Within B2GP-PLYP-D3(BJ)//ωB97X-D3(BJ), the Zn(NH₂)⁺ + NH₂⁻ channel in the electron-impact ion-pair dissociation of gas-phase Zn(NH₂)₂ (remark: not checked against measurements) is found to have a thermochemical threshold energy at 0 K of 10.91 eV.